Simulation summary

rhombohedral Si5Ge3Sn2 (R3m)
functional: GGA-PBEsol
calculated band gap: 0.00 eV

MAX-phase Ti2GaN
functional: r2SCAN+D3(BJ)-ATM
calculated band gap: 0.00 eV

hexagonal boron(III) chloride (P63/m), pressurized to 4 GPa
functional: DD-r2SCANH
calculated band gap: 7.41 eV

2H-tungsten(IV) selenide (P63/mmc), uniaxial [0001] strain of -3%, laterally clamped
functional: r2SCAN+D3(BJ)
calculated band gap: 0.96 eV
measured: unstrained WSe2 (layer-type, P63/mmc): band gap = 1.2 eV